{"formula": "Co₇Cu", "sg": "Fm-3m", "xc": "DFT (LDA)", "net magnetic moment μ [Bohr magnetons per atom]": 1.34}
{"formula": "corundum vanadium trioxide", "sg": "R-3c", "case": "biaxially strained by +2% in the (11-20) plane", "xc": "DFT-PBEsol", "net magnetic moment μ [Bohr magnetons per atom]": 0.44}
{"formula": "NaFeO6Br", "sg": "P312", "case": "on the lattice of NaFeO6I", "xc": "DFT-PBEsol", "net magnetic moment μ [Bohr magnetons per atom]": 0.22}
{"formula": "ferric antimonate (FeSbO₄)", "sg": "Cmmm", "xc": "DFT (r2SCAN)", "net magnetic moment μ [Bohr magnetons per atom]": 0.83}